Simulation summary

We ran vdW-DF2 on BuPO3H2 adsorbed on bare Cu(111) (not dissociated, surface concentration 0.67E14 cm-2) and found that its shortest O-Cu bond length between adsorbate and surface is 2.19 Å.